Computed values

Task: estimate the r2SCAN+rVV10 result for NaNi2TeO6 (space group R3).
Answer: density 5.70 g cm⁻³ and cohesive energy per atom 4.35 eV/atom

Task: estimate the r2SCAN result for (H3O)H2SO4(HSO4)·H2O (space group P1, #1) (non-spin-polarized).
Answer: density 1.88 g cm⁻³ and cohesive energy per atom 3.81 eV/atom

Q: What does r2SCAN+U give for MgFe(SO4)2 (space group C2/m)?
A: The density is 3.33 g cm⁻³ and the formation energy with respect to competing phases is -3 meV/atom.

Task: estimate the r2SCAN+rVV10 result for Ag2TeS3 (space group Cc, #9).
Answer: density 5.39 g cm⁻³, formation energy with respect to competing phases -5 meV/atom and cohesive energy per atom 3.10 eV/atom